Formula  Symmetry  System  Theory  Remark  Result
Zr4Co  I4/m  -  r²SCAN  -  V/N 20.6 Å3/atom
BiLaO2Te  I4mm  -  r²SCAN  -  m*_DOS (electrons) 0.29 m_e; NC (300 K) 3.9e+18 cm^-3; splitting between the lowest and second-lowest conduction bands 1.60 eV; hole mass 0.69 m_e; DOS effective mass m*_DOS (holes) 4.7 m_e; effective density of states for holes at T = 300 K 2.6e+20 cm^-3
indium sulphide  C2/m  -  r²SCAN  -  bulk modulus divided by modulus of rigidity 2.71; longitudinal elastic wave velocity (vl) 4.47 km/s; transverse sound velocity 2.23 km/s; average sound velocity 2.50 km/s; Debye temperature TD 258 K; minimum lattice contribution to the thermal conductivity 0.60 W m⁻¹ K⁻¹
Al4Ca2Pd3Pt  P-4m2  -  r²SCAN  -  spectral width of the hyperbolic regime 0.00 eV; ⟨ε2^inter⟩ (800–2500 nm) 47
Al5Ni2Ti  I4/mmm  -  r²SCAN  metallic, and in good metals electrons carry most of the heat  bulk modulus divided by modulus of rigidity 1.44; longitudinal elastic wave velocity (vl) 7.59 km/s; transverse sound velocity 4.56 km/s; average sound velocity 5.04 km/s; Debye temperature TD 628 K; minimum lattice contribution to the thermal conductivity 1.6 W m⁻¹ K⁻¹
FeGaRhTi  F-43m  -  r²SCAN  -  minimum Fe–Ga interatomic distance 2.57 Å; minimum Ti–Fe interatomic distance 2.57 Å; minimum Ti–Rh interatomic distance 2.57 Å
CaCdO8Tl4  R3m  -  r²SCAN  -  plasma energy 0.68 eV; RMS Fermi velocity 2.35 ×10⁵ m/s; ρλ 454 ×10⁻¹⁶ Ω m²; minimum plasma frequency 0.66 eV; plasma frequency along the direction where it is highest 0.72 eV; resistivity–mean free path product along the best axis 350 ×10⁻¹⁶ Ω m²
Ni4IrPt4  I4/mmm  193Ir Mössbauer spectrum  r²SCAN  -  isomer shift (IS) at the Ir site relative to Ir metal 0.48 mm/s
Al5CuY6  Cmmm  -  r²SCAN  -  g(EF) 0.45 per eV per atom
CuNiO8S2  P2_1/c  -  HSE06  -  calculated minimum vertical gap between the valence and conduction bands 3.89 eV
S2Se2Sn3  C2/m  -  r2SCAN+rVV10  -  elastic stiffness constant C44 10.7 GPa; elastic stiffness constant C55 12.0 GPa; elastic stiffness constant C66 32.7 GPa; elastic stiffness constant C15 4.3 GPa; elastic stiffness constant C25 5.3 GPa; elastic stiffness constant C35 7.2 GPa
potassium chromite  P6_3/mmc  -  r2SCAN+U  -  occupation n_3p per K atom 5.9; occupied K 3p band centre relative to the VBM -13.63 eV; occupation n_3d per Cr atom 4.1; occupied Cr 3d band centre relative to the VBM -2.00 eV; occupation n_2p per O atom 5.1; occupied O 2p band centre relative to the VBM -3.04 eV
AgSc5  Cm  -  r²SCAN  -  minimum Sc–Ag interatomic distance 2.75 Å; dNN(Sc–Sc) 3.14 Å
F6HfSr  P2_1/c  -  r2SCAN shifted to the HSE06 gap  -  optical absorption edge at 1 μm⁻¹ (direct transitions only) 9.63 eV; calculated offset of the absorption onset above the band gap 0.15 eV; optical absorption edge at 10 μm⁻¹ (direct transitions only) 9.98 eV; optical absorption coefficient for vertical transitions at a wavelength of 589 nm 0.00 per μm; ideal solar cell efficiency for a 0.5 μm thick absorber with direct absorption only 0.0 %
Hf4N2Pd  Cmcm  -  r²SCAN  -  formation energy from the elements -1.34 eV/atom
NiSe3SnTi  P2_1/m  -  r2SCAN+rVV10  -  V/N 20.9 Å3/atom